Computed values

Calculations on TiNi2Al in P63/mmc with r2SCAN meta-GGA yield a phonon resistivity ρ_ph perpendicular to c at T = 300 K of 23.65 μΩ-cm, a phonon-induced electrical resistivity in the c direction at 300 K of 32.54 μΩ-cm, an electron-phonon coupling parameter of 0.400 and a mean free path of electrons at 300 K of 4.607 nm.

Calculations on TiTa4NbC6 in P3m1 with r2SCAN meta-GGA yield a phonon resistivity ρ_ph perpendicular to c at T = 300 K of 23.45 μΩ-cm, a phonon-induced electrical resistivity in the c direction at 300 K of 25.28 μΩ-cm, an electron-phonon coupling parameter of 0.825 and a mean free path of electrons at 300 K of 3.818 nm.

Calculations on V2IrC in R3m with r2SCAN meta-GGA yield a phonon resistivity ρ_ph perpendicular to c at T = 300 K of 16.92 μΩ-cm, a phonon-induced electrical resistivity in the c direction at 300 K of 34.53 μΩ-cm, an electron-phonon coupling parameter of 0.241 and a mean free path of electrons at 300 K of 8.170 nm.

With r2SCAN meta-GGA, we obtain for HfZrRh6 in P4/mmm (on the lattice of HfNbRh6) a phonon resistivity ρ_ph perpendicular to c at T = 300 K of 10.26 μΩ-cm, a phonon-induced electrical resistivity in the c direction at 300 K of 9.984 μΩ-cm, an electron-phonon coupling parameter of 0.308 and a mean free path of electrons at 300 K of 9.364 nm.